Calculated properties

1. α-cristobalite SiO<sub>2</sub>(101) surface with 4.9 single silanol groups per nm², band of the O-H stretch of hydrogen-bonded OH bonded to Si (one mode per cell) at the reacting site after the step Zn-O-H* + Hf(NMe2)4 → Zn-O-Hf(NMe2)3* + HNMe2 (earlier: ZnMe2 binds at O-H and loses Me as CH4, then H2O replaces the grafted group's Me with OH, releasing CH4), in-plane cell area of 1.6 nm²: r2SCAN+rVV10 (remark: the product may have lower forms) average interatomic distance in the bonds that stretch 1.011 Å, longitudinal interatomic force constant (Cartesian IFC) of the bond 28.9 eV/Å², HB length (H...O) 1.56 Å